First-principles data

amorphous Ga-Zn-O with Ga:Zn = 5:1, O atom (of a hydroxyl; neighbours Ga at 1.93 Å (which has 5 O), Ga at 2.11 Å (4 O); H at 0.968 Å; 0.97 Å from the defect) at interstitial H (charge -1; as a hydroxyl; nearest metals Ga at 2.4 Å, Ga at 2.6 Å, Zn at 2.7 Å, Ga at 3.0 Å and Ga at 3.2 Å) by LAK on r2SCAN geometries (remark: such values missed their lab check; a learned potential made the glass; metals trap two of the electrons; includes a lasting rearrangement of the glass) => C_Q(¹⁷O) 7.60 MHz, quadrupolar asymmetry parameter η_Q 0.83
near-interface V_Ga-3H complex at Al2SiO5 on GaN(0001), 3.5 Å deep in GaN, interface 1, Ga-face (0001) GaN/Al2SiO5 by DFT (r2SCAN) (remark: one site in one model; the defect moves or rebonds away from this site; includes a wider rearrangement of the stack; an unsure charge correction; its depth differs with its charge; not checked against measurements) => binding energy (positive if bound) relative to 3 separate atoms of interstitial H 5.1 Å into the GaN (Fermi level at the VBM of GaN) 4.70 eV
hydroxylated m-ZrO2(-111) at a bridging OH coverage of 4.5 nm⁻², C atom (bonded to 2 H, C and Al, and to Zr of the surface) of intact adsorbed AlEt3, adsorbate coverage of 0.75 per nm² by r2SCAN on r2SCAN+rVV10 geometries (remark: a bond of the surface opens) => net Bader charge of the carbon atom in the ground state -0.51 e, atoms-in-molecules (AIM) charge on C with the core vacancy present and its charge counted -1.25 e, increase in the adsorbate's Bader electron population with the core hole (an overestimate of the charge transfer) 0.15
C-type yttrium oxide, silicon-vacancy pair (Si_Y–V_O), charge -1, C1 symmetry, local vibrational mode: the highest of 2, an asymmetric O-Si-O stretch by HSE06 at r2SCAN's lattice (remark: its lab check passed, but had no case like this) => ω_harm 718 cm⁻¹
the intermediate in the aqueous cleavage of the Sn-O bond of Sn(OH)3-OIn(OH)2(H2O) (a cluster model of an oxide of In, Ga, Zn or Sn, such as IGZO or ITO) by F⁻, 3 further explicit waters, etchant at 1 mol/L, a path on which the metal first binds the new group; at this point: with the bond whole and a new group other than water on the metal by B3LYP-D4/C-PCM => angle between the newly bound group and the leaving group at the reaction center 85 °
uncovered (110) face of tantalum, C atom (in CH3; bonded to 3 H, and to 3 Ta of the surface; one of 2 alike) of reacted GaMe3 (split into CH3Ga (on Ta) and 2 × CH3 (on Ta)), adsorbate coverage of 0.81 per nm² by r2SCAN+rVV10 (remark: other products may be lower) => minimum C–H bond length 1.10 Å, d_max(C–H) 1.12 Å, min. C-Ta bond length (to surface) 2.42 Å, longest C–Ta(surf) bond length 2.45 Å, z coordinate relative to the highest non-hydrogen atom of the slab without adsorbate 1.7 Å
amorphous HfO2 bearing 6.7 OH groups per square nanometer, C atom (in C4H10AlO; bonded to H, O and 2 C) of the adsorbed product of the step O-H* + AlMe2(OiPr) → O-AlMe(OiPr)* + CH4, adsorbate coverage of 0.84 per nm² by HSE06 ΔSCF on r2SCAN+rVV10 geometries (remark: not checked against measurements; one small patch, and a learned potential made the glass; the product may have lower forms) => ΔE_B(C 1s) relative to C bound to H, O and 2 C in the free Me2Al(OiPr) molecule -0.76 eV
O vacancy in the interfacial region of orthorhombic HfO2(100) on amorphous SiO2, depth 1.8 Å in o-HfO2 (from interface 2), 3-fold Hf-coordinated site by hybrid DFT (HSE06) (remark: one site in one model; not converged with the cell's size; this method missed its lab check) => spacing of the (q/q−1) and (q+1/q) charge transition levels, U_eff = ε(q/q−1) − ε(q+1/q), at q = +1 0.12 eV, spacing of the (q/q−1) and (q+1/q) charge transition levels, U_eff = ε(q/q−1) − ε(q+1/q), at q = 0 1.17 eV, spacing of the (q/q−1) and (q+1/q) charge transition levels, U_eff = ε(q/q−1) − ε(q+1/q), at q = -1 -0.15 eV
SiO2(101) (α-cristobalite, 4.9 single silanols/nm²), band of the O-H stretch of weakly hydrogen-bonded OH bonded to Si (the higher in wavenumber of 2 such; 2 modes per cell) at the reacting site before the step O-H* + SiMe3(NMe2) → O-SiMe3* + HNMe2, 1.6 nm² per periodic cell by r2SCAN+rVV10 (remark: such values missed their lab check in r2SCAN+rVV10; rough for a hydrogen-bonded group) => anharmonic vibrational frequency in the Morse approximation 3582 cm⁻¹
silicon (Si), zinc-chromium pair (Zn_Si–Cr_i), charge 0, spin 2, about Cs symmetry, nucleus: Si with 4 Si at 2.33 to 2.42 Å and 1 Cr at 2.54 Å, 2.54 Å from the atom with the most spin, mean of 2 alike by DD-PBE0 on HSE06 geometries => ∫(ρ↑ − ρ↓) dV over the atom's Voronoi cell 0.080 electrons
disilicon dinitride oxide (Si2N2O) (space group Cmc21), nitrogen-nitrogen pair (N_O–N_O), charge +1, spin 1/2, about Cs symmetry, nucleus: N with 1 N at 1.37 Å and 2 Si at 1.84 Å, part of the defect and with the most spin by r2SCAN on HSE06 geometries (remark: in a test radical the isotropic part was over 25% off the all-electron value) => isotropic ¹⁴N hfcc 33.6 MHz, dipolar hyperfine coupling T of ¹⁴N (A∥ = A_iso + 2T) 26.8 MHz
initially unpassivated 4H-SiC(11-20) with 14.9 nm⁻² adsorbed Cl, reaction HCl(g) → Cl(surface) + 1/2 H2(g), 1.07 nm² slab cell by RPBE//r2SCAN+rVV10 (remark: r2SCAN+rVV10 missed its lab check on metals; a rebuilt layer, which a real surface needn't reach) => average ΔE of reaction over the coverage range from zero to the present coverage -0.52 eV
non-crystalline In–Ga–Zn oxide with [In]:[Ga]:[Zn] = 2:1:2, O atom (bonded to 2 In and 2 Zn; 3.37 Å from the defect) at an O vacancy holding one H (charge +1; as H on metal; the missing O was bonded to 1 Ga and 3 Zn; nearest metals Zn at 2.0 Å, Zn at 2.2 Å, Ga at 2.3 Å, Zn at 2.7 Å and Zn at 3.3 Å) by HSE06 on r2SCAN geometries (remark: such values missed their lab check; a learned potential made the glass) => C_Q(¹⁷O) -1.24 MHz
Bi_6 cluster adsorbed on a freestanding MoS2 monolayer with a top-side S vacancy concentration of 1/16, lowest-energy structure found, unreacted with the surface by r2SCAN+rVV10 (remark: this method missed its lab check; each separated part has a vacancy of its own) => average adatom–adatom binding energy per atom of the cluster, isolated-adatom reference (positive = attractive) -0.57 eV, reaction energy for cluster(N) → cluster(N−1) + isolated adatom, all adsorbed -0.41 eV, energy to split into supported clusters of 4 and 2 atoms 1.17 eV, energy to split into supported clusters of 3 and 3 atoms 1.87 eV
germanium (Ge) (space group Fd-3m), ordered alloy formed by replacing 1 out of every 16 Ge atoms with Se, cell formula Ge15Se, SG F-43m, charge 0, tensile axis [111], other σ_ij = 0 by DFT (r2SCAN) => volumetric strain at a tensile strain of 1% 0.5 %, volumetric strain at a tensile strain of 2.5% 1.2 %, volumetric strain at a tensile strain of 5% 2.6 %, volumetric strain at a tensile strain of 7.5% 4.1 %, volumetric strain at a tensile strain of 10% 5.8 %, volumetric strain at a tensile strain of 12.5% 7.7 %
gaseous Y(NH2)(OEt)2, name: amidodiethoxoyttrium by ωB97M-V//ωB97X-D3(BJ) (remark: not checked against measurements) => IE_v 8.73 eV, IP_ad 7.98 eV, electron affinity at the fixed neutral geometry 0.04 eV, adiabatic EA 0.28 eV, VDE of the anion 0.47 eV
amorphous In-Zn oxide (In:Zn = 1:5), Zn atom (bonded to 4 O; 2.67 Å from the defect) at an O vacancy holding one H (charge +1; as H on metal; the missing O was bonded to 4 Zn; nearest metals Zn at 1.9 Å, Zn at 2.0 Å, Zn at 2.2 Å, Zn at 2.3 Å and Zn at 2.7 Å) by HSE06 on r2SCAN geometries (remark: such values missed their lab check; a learned potential made the glass) => nuclear quadrupole coupling constant C_Q of ⁶⁷Zn 11.0 MHz
rutile titanium dioxide, substitutional manganese impurity at the titanium site (Mn_Ti), charge -2, spin 5/2, about D2h symmetry, nucleus: O with 2 Ti at 1.85 to 1.88 Å and 1 Mn at 2.11 Å, 2.11 Å from the atom with the most spin, mean of 4 alike by hybrid DFT (HSE06) => p-orbital spin population in the atom's PAW sphere 0.008 electrons
Co_Ru in Ru(10-11) (site depth 4.4 Å) by RPBE on rescaled rev-vdW-DF2 geometries (remark: the same calculation in rev-vdW-DF2 missed its lab check on pure metals; a lower magnetic state may have been missed) => substitution energy E_sub (Co from FM bulk Co, Ru to bulk Ru) 0.37 eV
wurtzite ZnO with Cd on 8.33% of the cation sites, (0001) film at +2% biaxial strain, one quasi-random Zn44Cd4O48 cell, uniform polarization reversal through the layered hexagonal structure by r2SCAN+rVV10 => mean anion displacement between the two polarization states, relative to the cations 1.100 Å, effective charge of an anion over its travel -2.06 e
non-crystalline In–Ga–Zn oxide with [In]:[Ga]:[Zn] = 2:1:3, O atom (neighbours Ga at 1.82 Å (which has 4 O), Zn at 1.97 Å (4 O), In at 2.19 Å (5 O)), defect-free, melt-quenched sample 4, broadened by 1 eV, energy scale aligned to the experimental peak of ZnO by r2SCAN with half a core hole (remark: not checked against measurements; a learned potential made the glass) => absolute height of the 1st of 4 peaks in the oxygen K-edge absorption spectrum 0.92 Mb, σ_abs at O K-edge peak 2 of 4 0.90 Mb, absolute height of the 3rd of 4 oxygen K-edge absorption peaks 0.85 Mb, cross section at the 4th of 4 maxima in the O K-edge XANES 0.82 Mb
elementary step Si2H6(ads) + I(ads) → SiH3SiH2(ads) + HI(ads) on the Si-terminated (110) surface of Mo5Si3 by harmonic transition-state theory on RPBE//rev-vdW-DF2 (remark: the path's real top is probably higher; only an estimate, as no saddle converged; a reactant or product has no intact minimum) => log10(k_rev/s⁻¹) at 300 °C, per site at unit coverages 13.1
the reaction Ir(acac)3* → Ir(acac)2* + acac* on Ir(111) precovered with 11.2 Al per nm², 1.61 nm² cell, acac: acetylacetonate by rev-vdW-DF2 (remark: the surface itself rearranges; the layer rearranges into a higher form than its reference, and a lower one may exist; the search may have missed a lower arrangement of the layer; DFT didn't follow the whole path) => Ir-O bond length in the transition state (breaking bond) 2.12 Å, imaginary frequency of the transition state (magnitude, rigid slab) 168 cm⁻¹, net Bader charge of the adsorbate at the transition state -5.12 e, zero-point energy correction to the forward activation energy -0.05 eV
tantalum carbide (TaC) (space group Fm-3m), (111)[11-2] shear loading, all other σ_ij = 0 by DFT (r2SCAN) => Ta-C bond length (most elongated bond of this type) under a shear strain of 0% 2.231 Å, Ta-C bond length (most elongated bond of this type) under a shear strain of 1.4% 2.237 Å, Ta-C bond length (most elongated bond of this type) under a shear strain of 3.5% 2.247 Å, Ta-C bond length (most elongated bond of this type) under a shear strain of 7% 2.266 Å, Ta-C bond length (most elongated bond of this type) under a shear strain of 10.5% 2.287 Å
tetragonal (P42/nmc) Hf0.5Zr0.5O2 with Se on 6.25% of the anion sites, stress-free, one quasi-random Hf16Zr16O60Se4 cell by DFT (PBEsol) (remark: not checked against measurements; the tetragonal cell is distorted, and is tetragonal only on average) => computed E_g (counting any defect levels) 1.7 eV
β-Si3N4(0001) with 6.0 NH2 and 6.0 NH per nm², etch step (*N)SnF3 + HF(g) + H2O(g) → *NH + H2O(g) + SnF4(g) (HF breaking the last Sn-N back bond, with H2O as the proton's relay; once the site has reacted with 2 HF; Sn in place of the reacting Si atom; the site also has a dative bond to *NH; the site also has a dative bond to *NH2), 1.50 nm² cell by r2SCAN+rVV10 (remark: a proton is already shared or passed in the adsorbed state) => ΔZPE for co-adsorption of both molecules prior to reaction 0.15 eV
solid Ca(C9H10BN6)2 (C9H10BN6 has SMILES c1cnn([BH-](n2cccn2)n2cccn2)c1), molecular crystal, space group P21/c, 4 formula units per primitive cell, hypothetical packing copied from the Sr analogue by PBE0-D4//rev-vdW-DF2 (remark: the same calculation in rev-vdW-DF2 missed its lab check on differences between like compounds) => molar sublimation enthalpy Δ_subH_m(298 K) 149.7 kJ/mol
BN (space group F-43m), Be on B's site next to interstitial H, charge -1, spin 1/2, about C3v symmetry, nucleus: N with 4 B at 1.55 to 1.57 Å, 3.19 Å from the atom with the most spin, mean of 3 alike by hybrid DFT (HSE06) (remark: this charge is never the stable one) => isotropic ¹⁴N hfcc 6.98 MHz, dipolar hyperfine coupling T of ¹⁴N (A∥ = A_iso + 2T) 0.48 MHz, ¹⁴N nuclear quadrupole coupling constant -0.29 MHz, electric field gradient asymmetry parameter 0.11, ∫(ρ↑ − ρ↓) dV over the atom's Voronoi cell 0.008 electrons, l = 0 projected spin population in the atom's PAW sphere 0.002 electrons
initially bare wurtzite ZnO(10-10), after adsorbing 3.0 HCl per nm², 1.34 nm² cell by rev-vdW-DF2//r2SCAN+rVV10 => ΔE_vac vs. the unmodified surface (referenced to the potential deep in the slab) 0.36 eV
molybdenum interstitial in amorphous Zr2Al2O7, q = +6, midgap Fermi level, mean over the most stable site in each supercell by DFT (r2SCAN) (remark: not checked against measurements; a learned potential made the glass) => dissolution energy relative to bulk Mo 3.41 eV, solution energy relative to a free molybdenum atom -2.21 eV
bare Al(111), ordered monolayer of the phosphonic acid C11H25O4P (R-PO(OH)2 → RPO3H* + ½ H2, R = 11-hydroxyundecyl), 3.63 molecules per nm², 1 per cell by optB88-vdW on rev-vdW-DF2 geometries (remark: not checked against measurements; a thicker slab binds a little more weakly) => energy of reaction per attached molecule starting from the unfunctionalised substrate and the gas (negative if downhill) -3.98 eV
atomic H adsorbed on Al-terminated γ-TiAl(110) precovered with 10.2 CH3 per nm², slab cell with a surface area of 1.37 nm² by r2SCAN+rVV10//rev-vdW-DF2 (remark: the same calculation in rev-vdW-DF2 missed its lab check on clean surfaces; the surface itself rearranges; the layer rearranges into a lower form than its reference; may include a further rebuilding of the surface; the slab's lower magnetic state isn't used) => ΔE_f (vs. H2(g)) -0.88 eV, E_ads − E_ads(clean surface), positive if weaker -0.25 eV